Calculations on a Mg atom (in C5H5Mg; bonded to 5 C, and to 3 O of the surface) of the adsorbed product of the step O-H* + MgCp2 → O-Mg(C5H5)* + CpH on OH-covered β-Ga2O3(010) (terminal hydroxyl density 5.8 nm⁻², bridging hydroxyl density 5.8 nm⁻²) (coverage 0.73 × 10¹⁴ cm⁻²) with HSE06 ΔSCF on r²SCAN+rVV10 geometries (remark: its lab check passed, but had no case like this; its calibration, in a metal, may not carry over; the product may have lower forms) yield a Mg 2p3/2 BE (vs. E_vac of the adsorbate-free surface, one-point calibration to experiment) of 55.38 eV.
With HSE06 ΔSCF on r²SCAN+rVV10 geometries, we obtain for a Mg atom (in C5H5Mg; bonded to 2 C, and to 3 N and Si of the surface) of reacted MgCp2 (split into C5H5Mg (on N and Si) and C5H5 (on Si)) on bare β-Si3N4(0001) (coverage 0.67 per nm²) (remark: its lab check passed, but had no case like this; the surface is metastable, as it has a lower form; its calibration, in a metal, may not carry over; other products may be lower) a Mg 2p3/2 BE (vs. E_vac of the adsorbate-free surface, one-point calibration to experiment) of 56.23 eV.